Calculated properties

When K4U3O8(AsO4)2 [P21/c] is calculated with r2SCAN + SOC, the valence spin splitting is 0.00 meV, the valence spin splitting coefficient α is 0.00 eV Å, the conduction spin splitting is 0.00 meV and the conduction spin splitting coefficient α is 0.00 eV Å. We ran r2SCAN + SOC on LiLa2VO6 [P-1, triclinic] and found that its valence spin splitting is 0.00 meV, its valence spin splitting coefficient α is 0.00 eV Å, its conduction spin splitting is 0.00 meV and its conduction spin splitting coefficient α is 0.00 eV Å. When Rb6AuH2Cl3 [C2/m, monoclinic] is calculated with r2SCAN + SOC, the valence spin splitting is 0.00 meV, the valence spin splitting coefficient α is 0.00 eV Å, the conduction spin splitting is 0.00 meV and the conduction spin splitting coefficient α is 0.00 eV Å. When K3AuSn4 [Pmmn, orthorhombic] is calculated with r2SCAN + SOC, the valence spin splitting is 0.00 meV, the valence spin splitting coefficient α is 0.00 eV Å, the conduction spin splitting is 0.00 meV and the conduction spin splitting coefficient α is 0.00 eV Å. When C18H10Cl2N4O4 [P-1, triclinic] is calculated with r2SCAN + SOC, the valence spin splitting is 0.00 meV, the valence spin splitting coefficient α is 0.00 eV Å, the conduction spin splitting is 0.00 meV and the conduction spin splitting coefficient α is 0.00 eV Å. We ran r2SCAN + SOC on SrZn2N2 [P-3m1, trigonal] and found that its valence spin splitting is 0.00 meV, its valence spin splitting coefficient α is 0.00 eV Å, its conduction spin splitting is 0.00 meV and its conduction spin splitting coefficient α is 0.00 eV Å. We ran r2SCAN + SOC on C3H6N2O [I41/a, tetragonal] and found that its valence spin splitting is 0.00 meV, its valence spin splitting coefficient α is 0.00 eV Å, its conduction spin splitting is 0.00 meV and its conduction spin splitting coefficient α is 0.00 eV Å. When KPt3AlO8 [Cm, monoclinic] is calculated with r2SCAN + SOC, the valence spin splitting is 34 meV and the conduction spin splitting is 88 meV. We ran r2SCAN + SOC on CsSeO2Cl [P21/m, monoclinic] and found that its valence spin splitting is 0.00 meV, its valence spin splitting coefficient α is 0.00 eV Å, its conduction spin splitting is 0.00 meV and its conduction spin splitting coefficient α is 0.00 eV Å. We ran r2SCAN + SOC on Rb3Au3Sb2 [R-3m] and found that its valence spin splitting is 0.00 meV, its valence spin splitting coefficient α is 0.00 eV Å, its conduction spin splitting is 0.00 meV and its conduction spin splitting coefficient α is 0.00 eV Å. When In5As3S3 [Pmm2, orthorhombic] is calculated with r2SCAN + SOC, the valence spin splitting is 0.00 meV, the valence spin splitting coefficient α is 0.20 eV Å, the conduction spin splitting is 0.00 meV and the conduction spin splitting coefficient α is 0.11 eV Å. When KZnInCl4 [P21/m, monoclinic] is calculated with r2SCAN + SOC, the valence spin splitting is 0.00 meV, the valence spin splitting coefficient α is 0.00 eV Å, the conduction spin splitting is 0.00 meV and the conduction spin splitting coefficient α is 0.00 eV Å. We ran r2SCAN + SOC on Hg3GeO4 [P1] and found that its valence spin splitting is 35 meV, its conduction spin splitting is 5 meV and its conduction spin splitting coefficient α is 0.18 eV Å. We ran r2SCAN + SOC on GaRhF6 [C2/m, monoclinic] and found that its valence spin splitting is 0.00 meV, its valence spin splitting coefficient α is 0.00 eV Å, its conduction spin splitting is 0.00 meV and its conduction spin splitting coefficient α is 0.00 eV Å. When Rb3K3CdBr8 [R-3m, rhombohedral] is calculated with r2SCAN + SOC, the valence spin splitting is 0.00 meV, the valence spin splitting coefficient α is 0.00 eV Å, the conduction spin splitting is 0.00 meV and the conduction spin splitting coefficient α is 0.00 eV Å. We ran r2SCAN + SOC on C18H12N2O4 [P-1, triclinic] and found that its valence spin splitting is 0.00 meV, its valence spin splitting coefficient α is 0.00 eV Å, its conduction spin splitting is 0.00 meV and its conduction spin splitting coefficient α is 0.00 eV Å.